Task: estimate the hybrid DFT (HSE06) result for Lu$_4$OS$_3$Te$_3$ (No. 5) (remark: doubtful: it includes the strain energy of another functional's geometry).
Answer: enthalpy of mixing ΔH$_{mix}$ from the C2/m end members Lu$_4$Te$_3$S$_4$ and Lu$_4$Te$_3$O$_4$ 69.36 meV/atom

Task: estimate the MACE-MPA-0 (machine-learned potential) result for Lu$_4$O$_2$S$_2$Te$_3$ (No. 5) (remark: doubtful: the cell and its end members may not have kept one structure).
Answer: enthalpy of mixing ΔH$_{mix}$ from the C2/m end members Lu$_4$Te$_3$S$_4$ and Lu$_4$Te$_3$O$_4$ 119.8 meV/atom